the aqueous cleavage of the Si-O bond of Si(OSi(OH)3)F2-OSi(OH)3 (a cluster model of SiO2) by OH⁻, 3 further explicit waters, etchant at 1 mol/L, associative path; LC-ωPBE-D3(BJ)/SMD//B3LYP-D4 (remark: this method missed its lab check); Gibbs free energy of the reactant complex relative to the separated reactants at 25 °C -43.6 kJ/mol; relative Gibbs energy of TS1 (Si-O bond forming and H transfer, 25 °C, separated reactants taken as zero) -26.3 kJ/mol; free energy ΔG of the reaction intermediate referenced to infinitely separated reactants (adduct, 25 °C) -60.9 kJ/mol; Gibbs free energy change ΔG on going from the separated reactants to the second TS (Si–O scission) at 25 °C -7.5 kJ/mol; Gibbs free energy of the product complex relative to the separated reactants at 25 °C -37.4 kJ/mol
the aqueous oxidation of the Si-Si bond of SiH-Si across the dimer of a nine-atom cage cut from Si(100) and capped with H (a cluster model of silicon) by H2O2, 3 further explicit waters, etchant at 1 mol/L, multistep oxidation; PBE0-D3(BJ)/SMD//B3LYP-D4 (remark: this method missed its lab check); Gibbs free energy of the reactant complex relative to the separated reactants at 25 °C 26.5 kJ/mol; Gibbs free energy of the intermediate (bond intact) relative to the separated reactants at 25 °C 104.7 kJ/mol; Gibbs free energy change from the free reactants to the second transition state (Si–O bond forms as the Si–Si and O–O bonds break) at 25 °C 113.5 kJ/mol; Gibbs free energy of the product complex relative to the separated reactants at 25 °C -426.6 kJ/mol
aqueous-phase scission of the silicon–oxygen bond in Si(OH)3-OSi(OH)3 (a molecular model for SiO2) by the OH⁻ ion, 1 further explicit water, etchant at 1 mol/L, associative path; LC-ωPBE-D3(BJ)/SMD//B3LYP-D4 (remark: this method missed its lab check; with so few waters the separated reactants lie too high, so the etchant seems too reactive); Gibbs free energy of the reactant complex relative to the separated reactants at 25 °C -49.5 kJ/mol; G(TS1) − G(separated reactants) for Si–O formation at 25 °C 5.1 kJ/mol; free energy ΔG of the reaction intermediate referenced to infinitely separated reactants (adduct, 25 °C) -27.8 kJ/mol; Gibbs free energy change ΔG on going from the separated reactants to the second TS (Si–O scission) at 25 °C -8.2 kJ/mol; Gibbs free energy of the product complex relative to the separated reactants at 25 °C -35.7 kJ/mol
Si–C bond cleavage by HF in the low-k organosilicate cluster model Si(CH3)2(OH)-CH3 in aqueous solution, 3 extra explicit H2O, [etchant] = 1 M, dissociative mechanism; ωB97M-V/SMD//B3LYP-D4 (remark: this method missed its lab check); Gibbs free energy of the reactant complex relative to the separated reactants at 25 °C 22.1 kJ/mol; Gibbs energy of the first transition state relative to the separated reactants (Si-C breaks and H transfer, 25 °C) 158.0 kJ/mol; relative Gibbs free energy of the intermediate at 25 °C (bond broken and not replaced, separated reactants = 0) 113.3 kJ/mol; ΔG of TS2 vs. separated reactants (Si–F formation, 25 °C) 137.9 kJ/mol; Gibbs free energy of the product complex relative to the separated reactants at 25 °C -101.4 kJ/mol
SiH(GeH3)(SiH3)-GeH3 + H2O2 reaction in water (Si–Ge bond oxidation, cluster model of SiGe), explicit solvation by 3 extra waters, 1 molar etchant, oxidation in more than one elementary step; PBE0-D3(BJ)/SMD//B3LYP-D4 (remark: this method missed its lab check); Gibbs free energy of the reactant complex relative to the separated reactants at 25 °C 28.6 kJ/mol; free energy ΔG of the reaction intermediate referenced to infinitely separated reactants (adduct, 25 °C) 101.9 kJ/mol; Gibbs energy of the second transition state relative to the separated reactants (Ge-O forms, Si-Ge breaks, O-O breaks and 2 H transfers, 25 °C) 123.6 kJ/mol; Gibbs free energy of the product complex relative to the separated reactants at 25 °C -365.3 kJ/mol
Zr-N cleavage by F⁻(aq) in Zr(OH)3-NH2 (oxidized Zr nitride surface, cluster model), with 3 extra explicit water molecules and 1 M etchant, route where the new group first attaches to the metal; ωB97M-V/SMD//B3LYP-D4 (remark: this method missed its lab check; includes the metal's uptake of water; the metal may hold too few waters); Gibbs free energy of the reactant complex relative to the separated reactants at 25 °C -83.0 kJ/mol; G(TS1) − G(separated reactants) for Zr–F formation at 25 °C -43.9 kJ/mol; G(intermediate) − G(separated reactants) at 25 °C (bond intact, new non-aqua ligand on the metal) -113.4 kJ/mol; Gibbs free energy change ΔG on going from the separated reactants to the second TS (Zr–N scission) at 25 °C -74.9 kJ/mol; Gibbs free energy of the product complex relative to the separated reactants at 25 °C -101.7 kJ/mol
aqueous cleavage of the As-O bond of As(OH)2-OAs(OH)2 (a cluster model of the native oxide of a III-V compound of As) by H3PO4, reactants plus 3 explicit H2O, etchant conc. 1 M, direct non-adduct route; ωB97M-V/C-PCM//B3LYP-D4 (remark: this method missed its lab check); Gibbs free energy of the reactant complex relative to the separated reactants at 25 °C 57.7 kJ/mol; Gibbs energy of the transition state relative to the separated reactants (As-O forms and As-O breaks, 25 °C) 60.9 kJ/mol; Gibbs free energy of the product complex relative to the separated reactants at 25 °C 21.7 kJ/mol
hydrolysis of the Si–H bond of the silicon cluster model Si(SiH3)(OH)2-H in water, microsolvated by 3 additional waters, in pure water, associative channel; ωB97M-V/SMD//B3LYP-D4 (remark: this method missed its lab check); Gibbs free energy of the reactant complex relative to the separated reactants at 25 °C 10.1 kJ/mol; free energy ΔG of the reaction intermediate referenced to infinitely separated reactants (adduct, 25 °C) 91.5 kJ/mol; ΔG(TS2, Si–H cleavage + H transfer) vs. separated reactants at 25 °C 96.8 kJ/mol; Gibbs free energy of the product complex relative to the separated reactants at 25 °C -72.5 kJ/mol
aqueous Si-C bond breaking with water as the reactant (Si(CH2SiH3)2(OH)-CH2SiH3 cluster for SiC or SiCO), extra explicit H2O: 3, medium: pure water, mechanism: direct with no adduct; LC-ωPBE-D3(BJ)/SMD//B3LYP-D4 (remark: this method missed its lab check); Gibbs free energy of the reactant complex relative to the separated reactants at 25 °C 11.8 kJ/mol; Gibbs energy of the transition state relative to the separated reactants (Si-O forms, Si-C breaks and H transfer, 25 °C) 192.1 kJ/mol; Gibbs free energy of the product complex relative to the separated reactants at 25 °C -67.8 kJ/mol
aqueous cleavage of the Si-O bond of Si(OH)-O at a corner of the prism Si6O9, on the edge between its two triangles, whose other corners bear H (a cluster model of SiO2) by OH⁻, with 3 extra explicit water molecules and 1 M etchant, via an associative route; LC-ωPBE-D3(BJ)/SMD//B3LYP-D4 (remark: this method missed its lab check); Gibbs free energy of the reactant complex relative to the separated reactants at 25 °C -25.2 kJ/mol; relative Gibbs energy of TS1 (Si-O bond forming and H transfer, 25 °C, separated reactants taken as zero) 44.0 kJ/mol; free energy ΔG of the reaction intermediate referenced to infinitely separated reactants (adduct, 25 °C) -6.3 kJ/mol; Gibbs free energy change ΔG on going from the separated reactants to the second TS (Si–O scission) at 25 °C 30.7 kJ/mol; Gibbs free energy of the product complex relative to the separated reactants at 25 °C -27.0 kJ/mol
the aqueous cleavage of the Si-Si bond of SiH(OH)-SiH2 in the ring SiH(OH)(SiH2)3 (a cluster model of amorphous silicon) by water, 3 further explicit waters, in pure water, direct path with no adduct; ωB97M-V/SMD//B3LYP-D4 (remark: this method missed its lab check); Gibbs free energy of the reactant complex relative to the separated reactants at 25 °C 16.9 kJ/mol; G(TS1) − G(separated reactants) for Si–O formation, Si–Si cleavage and H transfer at 25 °C 63.0 kJ/mol; free energy at 25 °C of the bond-cleaved intermediate with a new group on the centre, relative to the isolated reactants 25.5 kJ/mol; G_rel of the 2nd TS (2 H transfers, T = 25 °C, zero at isolated reactants) 27.1 kJ/mol; Gibbs free energy of the product complex relative to the separated reactants at 25 °C -127.8 kJ/mol
oxidation by aqueous HO2⁻ of the Si–H bond in silicon modeled as a Si(SiH3)F2–H cluster, explicit solvation by 3 extra waters, 1 molar etchant, oxidation in more than one elementary step; r²SCAN-D4/SMD//B3LYP-D4 (remark: this method missed its lab check); Gibbs free energy of the reactant complex relative to the separated reactants at 25 °C 18.9 kJ/mol; free energy ΔG of the reaction intermediate referenced to infinitely separated reactants (adduct, 25 °C) -53.0 kJ/mol; TS2 free energy relative to the sum of the isolated reactants (H-O forms as Si-H and O-O break with H transfer, T = 25 °C) -32.9 kJ/mol; Gibbs free energy of the product complex relative to the separated reactants at 25 °C -495.4 kJ/mol
wet-etch step in which HBr in water breaks the Ge-Te bond of the GeTe cluster model GeH2(OH)-TeGeH3, 3 additional explicit water molecules, 1 M preassociated etchant, direct pathway without adduct formation; PBE0-D3(BJ)/SMD//B3LYP-D4 (remark: this method missed its lab check); Gibbs free energy of the reactant complex relative to the separated reactants at 25 °C 8.0 kJ/mol; Gibbs free energy of the product complex relative to the separated reactants at 25 °C 52.3 kJ/mol
hydrolytic cleavage of the Si-Si bond of SiF3-Si(SiH3)3 in liquid water (cluster model for Si), microsolvated by 3 additional waters, in pure water, associative channel; ωB97M-V/SMD//B3LYP-D4 (remark: this method missed its lab check); Gibbs free energy of the reactant complex relative to the separated reactants at 25 °C 19.9 kJ/mol; relative Gibbs energy of TS1 (Si-O bond forming and H transfer, 25 °C, separated reactants taken as zero) 46.8 kJ/mol; G(first intermediate, adduct) − G(separated reactants) at 25 °C 8.4 kJ/mol; ΔG(TS2, Si–Si cleavage) vs. separated reactants at 25 °C 69.1 kJ/mol; G_rel of intermediate 2 after bond scission and attachment of a new group to the center (25 °C, reference: separated reactants) 52.6 kJ/mol; ΔG‡ of TS3 (step with 3 H transfers) with respect to the separated reactants at 25 °C 56.9 kJ/mol
aqueous-phase silicon–nitrogen bond scission by H3PO4 in silicon oxynitride modeled as the Si(OSiH3)(NH2)2-NHSiH3 cluster, with 3 extra explicit water molecules and 1 M etchant, via an associative route; ωB97M-V/SMD//B3LYP-D4 (remark: this method missed its lab check); Gibbs free energy of the reactant complex relative to the separated reactants at 25 °C 7.2 kJ/mol; G(TS1) − G(separated reactants) for Si–O formation at 25 °C 12.0 kJ/mol; G(first intermediate, adduct) − G(separated reactants) at 25 °C -27.0 kJ/mol; G_rel of the 2nd TS (H transfer, 25 °C, reference: reactants at infinite separation) -21.9 kJ/mol; G(INT2, adduct) − G(separated reactants) at 25 °C -52.6 kJ/mol; Gibbs energy ΔG of transition state 3 (silicon–oxygen bond formation) at 25 °C with respect to the reactants at infinite separation -32.5 kJ/mol
wet-etch step in which HCl in water breaks the Si-O bond of the SiO2 cluster model SiF3-OSiH3, 3 additional explicit water molecules, 1 M preassociated etchant, associative pathway; r²SCAN-D4/SMD//B3LYP-D4 (remark: this method missed its lab check); Gibbs free energy of the reactant complex relative to the separated reactants at 25 °C 21.1 kJ/mol; G(TS1) − G(separated reactants) for Si–O formation at 25 °C 40.2 kJ/mol; G(first intermediate, adduct) − G(separated reactants) at 25 °C 33.2 kJ/mol; G_rel of the 2nd TS (H transfer, 25 °C, reference: reactants at infinite separation) 57.8 kJ/mol; G(INT2, adduct) − G(separated reactants) at 25 °C 34.9 kJ/mol; ΔG‡(TS3) relative to separated reactants (Si–Cl formation + 2 H transfers, 25 °C) 67.4 kJ/mol